Simulation summary

Crystal  Case  Functional  Remark  Electron-impact ionization rate constant (Maxwellian EEDF, Te = 2 eV) [m³/s]  Electron-impact ionization rate constant (Maxwellian EEDF, Te = 3 eV) [m³/s]  Electron-impact ionization rate constant (Maxwellian EEDF, Te = 5 eV) [m³/s]  Electron-impact ionization rate constant (Maxwellian EEDF, Te = 10 eV) [m³/s]
gaseous AlH(SiMe3)  name: hydrido(trimethylsilyl)aluminium  binary-encounter-Bethe (BEB) theory on Hartree-Fock orbitals with an ωB97M-V threshold  not checked against measurements  1.4e-15  6.9e-15  3.2e-14  1.4e-13
gaseous TaF5(py)  name: pentafluoro(pyridine)tantalum  binary-encounter-Bethe (BEB) theory on Hartree-Fock orbitals with an ωB97M-V threshold  not checked against measurements; Hartree-Fock's electronic state may differ from DFT's  1.3e-16  1.4e-15  1.2e-14  8.3e-14
gaseous BCl2(OtBu)  name: (tert-butoxy)dichloroborane  binary-encounter-Bethe (BEB) theory on Hartree-Fock orbitals with an ωB97M-V threshold  not checked against measurements  2e-16  2.2e-15  1.8e-14  1.1e-13
gaseous Pt(OH)2  name: dihydroxoplatinum  binary-encounter-Bethe (BEB) theory on Hartree-Fock orbitals with an ωB97M-V threshold  not checked against measurements; its ionization threshold is unsure; Hartree-Fock's electronic state may differ from DFT's; a ground state's spin is unsure  1.3e-16  1.2e-15  9.2e-15  5.3e-14
gaseous Ta(NtBu)(NH2)2  name: diamido(tert-butylimido)tantalum  binary-encounter-Bethe (BEB) theory on Hartree-Fock orbitals with an ωB97M-V threshold  not checked against measurements; Hartree-Fock's electronic state may differ from DFT's  1.1e-15  6.3e-15  3.5e-14  1.7e-13
gaseous Ti(OEt)4  name: tetraethoxotitanium  binary-encounter-Bethe (BEB) theory on Hartree-Fock orbitals with an ωB97M-V threshold  not checked against measurements; Hartree-Fock's electronic state may differ from DFT's  3.5e-16  3.5e-15  2.8e-14  1.7e-13
gaseous Zr(NHMe)(OMe)3  name: trimethoxo(methylamido)zirconium  binary-encounter-Bethe (BEB) theory on Hartree-Fock orbitals with an ωB97M-V threshold  not checked against measurements; Hartree-Fock's electronic state may differ from DFT's  5.4e-16  4e-15  2.5e-14  1.4e-13
gaseous c-C3F6O  name: hexafluoropropylene oxide  binary-encounter-Bethe (BEB) theory on Hartree-Fock orbitals with an ωB97M-V threshold  not checked against measurements  1.8e-17  2.8e-16  3.5e-15  3.3e-14
gaseous InMe(dmae)  name: (2-dimethylaminoethoxo)(methyl)indium  binary-encounter-Bethe (BEB) theory on Hartree-Fock orbitals with an ωB97M-V threshold  not checked against measurements  1e-15  5.5e-15  2.9e-14  1.4e-13
gaseous Zn(acac)  name: (acetylacetonato)zinc  binary-encounter-Bethe (BEB) theory on Hartree-Fock orbitals with an ωB97M-V threshold  not checked against measurements  7.1e-16  4.1e-15  2.2e-14  1.1e-13
gaseous BCl2  name: boron dichloride  binary-encounter-Bethe (BEB) theory on Hartree-Fock orbitals with an ωB97M-V threshold  not checked against measurements  2.1e-16  1.6e-15  1e-14  5.4e-14
gaseous AlMe(NEtMe)  name: (ethylmethylamido)(methyl)aluminium  binary-encounter-Bethe (BEB) theory on Hartree-Fock orbitals with an ωB97M-V threshold  not checked against measurements  9.9e-16  5.4e-15  2.7e-14  1.3e-13
gaseous PtOBr  name: bromooxoplatinum  binary-encounter-Bethe (BEB) theory on Hartree-Fock orbitals with an ωB97M-V threshold  not checked against measurements; its ionization threshold is unsure; Hartree-Fock's electronic state may differ from DFT's; a ground state's spin is unsure; spin-contaminated  2.5e-16  2.1e-15  1.4e-14  7.1e-14
gaseous SiOF2  name: difluorooxosilicon  binary-encounter-Bethe (BEB) theory on Hartree-Fock orbitals with an ωB97M-V threshold  not checked against measurements  4.6e-17  4.9e-16  4.1e-15  2.7e-14
gaseous CuH(acac)  name: (acetylacetonato)hydridocopper  binary-encounter-Bethe (BEB) theory on Hartree-Fock orbitals with an ωB97M-V threshold  not checked against measurements; Hartree-Fock's electronic state may differ from DFT's  3.7e-16  2.8e-15  1.8e-14  9.7e-14
gaseous BH2Et  name: ethylborane  binary-encounter-Bethe (BEB) theory on Hartree-Fock orbitals with an ωB97M-V threshold  not checked against measurements  1.1e-16  1.1e-15  9e-15  5.3e-14
gaseous YCl3(NHMe2)  name: trichloro(dimethylamine)yttrium  binary-encounter-Bethe (BEB) theory on Hartree-Fock orbitals with an ωB97M-V threshold  not checked against measurements; Hartree-Fock's electronic state may differ from DFT's  3.4e-16  3.4e-15  2.5e-14  1.4e-13
gaseous ZrCl(NMe2)  name: chloro(dimethylamido)zirconium  binary-encounter-Bethe (BEB) theory on Hartree-Fock orbitals with an ωB97M-V threshold  not checked against measurements; Hartree-Fock's electronic state may differ from DFT's; a ground state's spin is unsure  1.4e-15  6.9e-15  3.1e-14  1.3e-13
gaseous HfF(NMe2)2  name: bis(dimethylamido)fluorohafnium  binary-encounter-Bethe (BEB) theory on Hartree-Fock orbitals with an ωB97M-V threshold  not checked against measurements; Hartree-Fock's electronic state may differ from DFT's  1.4e-15  6.8e-15  3.2e-14  1.4e-13
gaseous SiHBr  name: bromosilylene  binary-encounter-Bethe (BEB) theory on Hartree-Fock orbitals with an ωB97M-V threshold  not checked against measurements  3.8e-16  2.8e-15  1.6e-14  7.1e-14
gaseous W(OMe)  name: methoxotungsten  binary-encounter-Bethe (BEB) theory on Hartree-Fock orbitals with an ωB97M-V threshold  not checked against measurements; Hartree-Fock's electronic state may differ from DFT's; a ground state's spin is unsure  9.6e-16  4.9e-15  2.2e-14  8.6e-14
gaseous GaH(NMe2)  name: (dimethylamido)hydridogallium  binary-encounter-Bethe (BEB) theory on Hartree-Fock orbitals with an ωB97M-V threshold  not checked against measurements  5.5e-16  3.3e-15  1.8e-14  8.3e-14
gaseous InH2(NEtMe)  name: (ethylmethylamido)dihydridoindium  binary-encounter-Bethe (BEB) theory on Hartree-Fock orbitals with an ωB97M-V threshold  not checked against measurements  6.2e-16  3.9e-15  2.2e-14  1.1e-13
gaseous MoF2Cl  name: chlorodifluoromolybdenum  binary-encounter-Bethe (BEB) theory on Hartree-Fock orbitals with an ωB97M-V threshold  not checked against measurements; Hartree-Fock's electronic state may differ from DFT's  1.1e-16  1.1e-15  8.3e-15  5e-14
gaseous CF3OO  name: trifluoromethylperoxyl radical  binary-encounter-Bethe (BEB) theory on Hartree-Fock orbitals with an ωB97M-V threshold  not checked against measurements  1.3e-17  1.9e-16  2.3e-15  2.1e-14
gaseous BMe2(SMe)  name: (methanethiolato)dimethylborane  binary-encounter-Bethe (BEB) theory on Hartree-Fock orbitals with an ωB97M-V threshold  not checked against measurements  3.5e-16  2.8e-15  1.9e-14  9.9e-14
gaseous MgF2  name: magnesium difluoride  binary-encounter-Bethe (BEB) theory on Hartree-Fock orbitals with an ωB97M-V threshold  not checked against measurements; its ionization threshold is unsure; may be too high, from the shift of the highest orbital  3.2e-17  4.1e-16  3.8e-15  2.5e-14
gaseous ZnMe(OtBu)  name: (tert-butoxo)(methyl)zinc  binary-encounter-Bethe (BEB) theory on Hartree-Fock orbitals with an ωB97M-V threshold  not checked against measurements  3.3e-16  2.8e-15  2e-14  1.1e-13
gaseous GaMeI2  name: diiodo(methyl)gallium  binary-encounter-Bethe (BEB) theory on Hartree-Fock orbitals with an ωB97M-V threshold  not checked against measurements  7.5e-16  5.5e-15  3.1e-14  1.4e-13
gaseous [AlMe2Cl]2  name: chlorodimethylaluminium dimer  binary-encounter-Bethe (BEB) theory on Hartree-Fock orbitals with an ωB97M-V threshold  not checked against measurements  3.7e-16  3.6e-15  2.7e-14  1.5e-13
gaseous Sn(OH)2  name: dihydroxotin  binary-encounter-Bethe (BEB) theory on Hartree-Fock orbitals with an ωB97M-V threshold  not checked against measurements  1.8e-16  1.5e-15  9.5e-15  4.9e-14
gaseous Rh(CO)(N2)  name: carbonyl(dinitrogen)rhodium  binary-encounter-Bethe (BEB) theory on Hartree-Fock orbitals with an ωB97M-V threshold  not checked against measurements; Hartree-Fock's electronic state may differ from DFT's  4.8e-16  2.9e-15  1.6e-14  7.3e-14